Simulation summary

Calculations on orthorhombic LiBaMgSbTe (Pnma, #62) with HSE06+D3 yield a ΔH_f of -1.22 eV atom⁻¹.
Calculations on Al2V3O6 (Fddd) with r2SCAN+U yield a largest atomic magnetic moment of 2.13 μB, a magnetic polarization J of 0.00 T and an energy of the lowest non-ferromagnetic order relative to the ferromagnetic state of -304 meV per magnetic atom.